silicon-I, vanadium at a substitutional site, charge 0, spin 1/2, about D2d symmetry, nucleus: V with 4 Si at 2.45 to 2.46 Å, part of the defect and with the most spin by DD-PBE0 on HSE06 geometries (remark: the ground state is unsure; sensitive to the k-mesh) → Voronoi spin population of the atom 1.296 electrons